With RPBE at r²SCAN's lattice, we obtain for a complex of C substituting for O and a F interstitial defect in α-quartz silicon(IV) oxide in P3<sub>2</sub>21 (charge state +1, C1 symmetry) a fluorine–carbon bond distance in the defect center of 1.293 Å. With DFT (r2SCAN), we obtain for fcc Cu symmetric tilt Σ5 (210)/[001] GB with Ge solute (1 solute atom per 0.86 nm²) (remark: not checked against measurements) an E<sub>seg</sub>^FS (substitutional site in bulk Cu → as-cleaved surface site, negative = bound) of -0.93 eV. Calculations on an Al atom (bonded to 3 Cl, and to Al of the surface) of intact adsorbed AlCl3 on clean Al(111) (0.91 nm⁻² coverage) with r²SCAN+rVV10 yield a minimum Al–Cl bond length of 2.11 Å, a d<sub>max</sub>(Al–Cl) of 2.24 Å, a distance from Al to the surface Al atom it is bonded to of 2.59 Å and a vertical position with respect to the top non-H surface atom prior to adsorption of 2.6 Å. Calculations on ZrO<sub>2</sub>:(Al,W) in the polar Pca2₁ phase, on 6.25% and 3.12% of cation sites respectively (zero stress, single Zr<sub>29</sub>Al<sub>2</sub>WO<sub>64</sub> SQS, single domain, axis 1 ∥ long axis, axis 3 ∥ P (fluorite reference)) with r²SCAN+rVV10 (remark: not checked against measurements) yield a piezoelectric modulus e<sub>33</sub> of -2.29 C/m2, a piezoelectric modulus e<sub>31</sub> of -2.55 C/m2, a piezoelectric modulus e<sub>32</sub> of -2.43 C/m2, a piezoelectric modulus e<sub>15</sub> of -0.38 C/m2 and a piezoelectric modulus e<sub>24</sub> of 0.94 C/m2. Calculations on the reaction cyclo[CH(SiH)CHCHCHCH]* → (Cp)* + SiH* on Ni/Si-terminated NiSi(010) (axes b < a < c) with optB88-vdW//rev-vdW-DF2 (remark: the same calculation in rev-vdW-DF2 missed its lab check) yield a forward barrier E<sub>a</sub>,fwd, referenced to the adsorbed reactant of 0.67 eV. Calculations on an O atom (neighbours Zn at 1.88 Å (which has 3 O), Zn at 1.89 Å (4 O), Zn at 2.08 Å (4 O), In at 2.17 Å (5 O)) in a-InGaZnO<sub>4</sub> at a low density of 5.24 g/cm³ (defect-free, melt-quenched sample 1, broadened by 1 eV, energy scale aligned to the experimental peak of ZnO) with LAK with a full core hole on r²SCAN geometries (remark: not checked against measurements; a learned potential made the glass) yield an O K-edge XANES peak height (absolute cross section, peak 1 of 2) of 1.18 Mb and a X-ray absorption cross-section σ at the 2nd of 2 O K-edge peaks of 0.88 Mb. With DD-r²SCAN, we obtain for a complex of Al substituting for Zr and C substituting for O in HfZrO<sub>4</sub> (hafnium zirconate) in Pc (ordered phase of the alloy, minimum-energy defect configuration at each q) (remark: the pair may not be bound; not checked against measurements) a relaxation volume for q = -3, E<sub>F</sub> at the VBM of 7.6 Å³, a relaxation volume in charge state -3 with the Fermi level at the conduction band minimum of 1.1 Å³, a formation energy shift per percent of tensile biaxial (001) strain, q = -3, at E<sub>F</sub> = E<sub>V</sub> of -70 meV/% and a strain sensitivity of the charged-state formation energy at the VBM, q = -3, uniaxial tensile stress along [100], signed per unit tensile strain of 47 meV/%. With RPBE-D3//r²SCAN+rVV10, we obtain for Cl<sub>2</sub> on NH<sub>2</sub>/NH-covered amorphous Si<sub>3</sub>N<sub>4</sub> (4.3 and 4.3 per nm², respectively) (undissociated, 0.86 molecules/nm²) (remark: not checked against measurements; one small patch, and a learned potential made the glass; the surface is metastable, as it has a lower form) an adsorption energy, defined as E(adsorbate/surface) − E(surface) − E(free adsorbate) of -1.01 eV.